At the r2SCAN meta-GGA level, beta-Y2Si2O7 shows an E_g (r2SCAN, no SOC) of 5.45 eV. At the r2SCAN+rVV10 level, C9H11BO4 in No. 2 shows a stiffness matrix element C11 of 19.1 GPa, a stiffness matrix element C12 of 13.6 GPa, a stiffness matrix element C13 of 9.7 GPa, a stiffness matrix element C22 of 34.0 GPa, a stiffness matrix element C23 of 15.9 GPa and a stiffness matrix element C33 of 23.6 GPa. At the r2SCAN+rVV10 level, SiBrCl in Cc shows an avg. Bader vol. (Si) of 12.9 Å3, an avg. Bader vol. (Br) of 41.8 Å3 and an avg. Bader vol. (Cl) of 35.8 Å3. At the r2SCAN+rVV10 shifted to the HSE06 gap level, mascagnite ((NH4)2SO4) shows a long-wavelength index of refraction of 1.54, a high-frequency dielectric constant of 2.37, a real part of the complex refractive index at 589 nm of 1.55, a zero-frequency electronic birefringence Δn(0) of 0.009, a Δn at 589 nm of 0.010 and an Abbe number of 86. Experimentally, it has a refractive index of 1.523 (mascagnite, at 589 nm, anisotropic crystal). At the HSE06 hybrid DFT level, Rb3Mo10O30 in No. 12 shows a largest absolute integrated magnetization in any Mo atomic sphere of 0.17 μB. According to r2SCAN meta-GGA, LaRhIrAs2 in No. 129 has a Rh-projected spin moment magnitude from a calculation with spin-orbit coupling of 0.38 μB. At the r2SCAN+U level, MnIn2GeO6 in No. 146 shows an electron occupation of the 3d subshell per manganese atom of 5.2, a normalized first moment of the occupied Mn 3d projected density of states about the VBM of -2.25 eV, an electron occupation of the 5s subshell per indium atom of 0.6, a normalized first moment of the occupied In 5s projected density of states about the VBM of -5.99 eV, an electron occupation of the 5p subshell per indium atom of 0.7 and a normalized first moment of the occupied In 5p projected density of states about the VBM of -4.32 eV. According to r2SCAN meta-GGA, GdPdSi in No. 59 has an avg. Bader vol. (Gd) of 16.9 Å3, an avg. Bader vol. (Pd) of 21.5 Å3 and an avg. Bader vol. (Si) of 18.9 Å3. At the r2SCAN meta-GGA level, Sr2Mg15Ag2 in No. 166 shows a width of the energy range where the principal components of Re ε differ in sign of 0.00 eV and a mean interband ε″ (800–2500 nm) of 49. According to r2SCAN meta-GGA, CaRhIn4 in No. 63 has a computed electronic band gap of 0.00 eV. According to r2SCAN meta-GGA, ZrNbAs in No. 62 has a density of states at the Fermi level of 0.46 per eV per atom. According to r2SCAN meta-GGA, TlPb2SbO6 in No. 15 has an avg. Bader vol. (Tl) of 15.4 Å3, an avg. Bader vol. (Pb) of 20.6 Å3, an avg. Bader vol. (Sb) of 9.1 Å3 and an avg. Bader vol. (O) of 13.0 Å3. At the r2SCAN meta-GGA level, Y10Ge3Sb3 in No. 189 (remark: metallic, and in good metals electrons carry most of the heat) shows a B/G of 1.53, a longitudinal wave speed c_L of 4.83 km s⁻¹, a speed of sound (transverse waves) of 2.85 km s⁻¹, a mean sound velocity v_m of 3.16 km s⁻¹, a θ_D of 316 K and a minimum phonon thermal conductivity of 0.66 W m-1 K-1. At the r2SCAN meta-GGA level, Y6MgIn in No. 123 (remark: metallic, and in good metals electrons carry most of the heat) shows a B/G of 1.73, a longitudinal wave speed c_L of 4.05 km s⁻¹, a speed of sound (transverse waves) of 2.31 km s⁻¹, a mean sound velocity v_m of 2.57 km s⁻¹, a θ_D of 246 K and a minimum phonon thermal conductivity of 0.50 W m-1 K-1. At the HSE06 hybrid DFT level, NaInTeSe in Cc shows a computed lowest direct bandgap of 2.15 eV, a computed band gap in the presence of spin-orbit coupling of 2.00 eV and a computed lowest direct energy gap with spin–orbit effects of 2.00 eV. According to r2SCAN meta-GGA, NiPt in No. 63 has a R at λ = 450 nm of 64 %, a R at λ = 550 nm of 66 %, a R at λ = 633 nm of 65 % and a R at λ = 650 nm of 65 %. According to r2SCAN meta-GGA, NH4AgCl3 in No. 115 has an electron occupation of the 4d subshell per silver atom of 9.5, an E_F-referenced center of mass of the occupied Ag 4d partial DOS of -3.57 eV, an electron occupation of the 2p subshell per nitrogen atom of 4.2, an E_F-referenced center of mass of the occupied N 2p partial DOS of -8.52 eV, an electron occupation of the 1s subshell per hydrogen atom of 0.4 and an E_F-referenced center of mass of the occupied H 1s partial DOS of -8.52 eV. At the r2SCAN meta-GGA level, B2 YRh in No. 221 shows a compression modulus of 117 GPa. According to r2SCAN+rVV10, Fr2AgSbCl6 in Fm-3m has a highest nuclear quadrupole resonance frequency of chlorine of 13.2 MHz. At the r2SCAN meta-GGA level, ZrTiGe2Sb2 in No. 99 shows a shear modulus of 82.1 GPa, a modulus of elasticity in tension of 196 GPa, a negative ratio of transverse to axial strain of 0.19, a mass density of 7.30 g/cc, a bulk modulus −V(∂P/∂V) of 106 GPa and an A^U of 0.12. At the r2SCAN+U level, LiFe(PO4)(OH) in No. 2 shows a maximum spin moment within an atomic sphere of 4.08 μB. At the r2SCAN+U level, CaNi(SO4)2 in C2/m shows a stiffness matrix element C11 of 101 GPa, a stiffness matrix element C12 of 39.5 GPa, a stiffness matrix element C13 of 31.6 GPa, a stiffness matrix element C22 of 186 GPa, a stiffness matrix element C23 of 69.1 GPa and a stiffness matrix element C33 of 109 GPa. According to r2SCAN+rVV10, Ba2Sr2Bi2O in No. 139 has a main component V_zz of the EFG tensor at Ba of -0.098 ×10²¹ V/m², a η of the EFG at Ba of 0.00, a Ba quadrupolar coupling magnitude of 0.559 MHz, a highest nuclear quadrupole resonance frequency of barium of 0.279 MHz, a main component V_zz of the EFG tensor at Sr of -9.24 ×10²¹ V/m² and a η of the EFG at Sr of 0.12. At the r2SCAN meta-GGA level, Zr6RuPd in No. 139 shows a width of the energy range where the principal components of Re ε differ in sign of 0.00 eV and a mean interband ε″ (800–2500 nm) of 47. At the r2SCAN meta-GGA level, CoGa3 in No. 63 shows a stiffness matrix element C44 of 53.2 GPa, a stiffness matrix element C55 of 94.3 GPa and a stiffness matrix element C66 of 74.0 GPa. According to r2SCAN+U, SrBi4Fe5O15 in No. 1 has a m_h at 8° to [100] of 2.1 mₑ, a hole effective mass at 10° from the b axis of 4.0 mₑ and an effective mass of holes at 8° to the ab-plane normal of 7.7 mₑ. According to r2SCAN meta-GGA, YScZr2N4 in No. 74 has an avg. Bader vol. (Y) of 12.3 Å3, an avg. Bader vol. (Sc) of 9.4 Å3, an avg. Bader vol. (Zr) of 11.4 Å3 and an avg. Bader vol. (N) of 13.8 Å3. According to r2SCAN+rVV10, GdPuBr6 in No. 5 has a closest Gd–Br contact distance of 2.82 Å and a closest Pu–Br contact distance of 2.87 Å. According to r2SCAN meta-GGA, Sr2BiF2 in No. 139 has an avg. Bader vol. (Sr) of 18.5 Å3, an avg. Bader vol. (Bi) of 52.4 Å3 and an avg. Bader vol. (F) of 14.8 Å3. According to r2SCAN+rVV10, C11H8N2S in No. 4 has a main component V_zz of the EFG tensor at S of 16.6 ×10²¹ V/m², a η of the EFG at S of 0.56, a S quadrupolar coupling magnitude of 27.9 MHz and a highest nuclear quadrupole resonance frequency of sulfur of 14.7 MHz. At the r2SCAN meta-GGA level, Na3VO2S2 in No. 61 shows a main component V_zz of the EFG tensor at V of -3.50 ×10²¹ V/m², a η of the EFG at V of 0.98, a V quadrupolar coupling magnitude of 4.40 MHz and a highest nuclear quadrupole resonance frequency of vanadium of 0.844 MHz. At the HSE06 hybrid DFT level, GeNb2O6 in No. 146 shows a computed electronic band gap of 3.04 eV.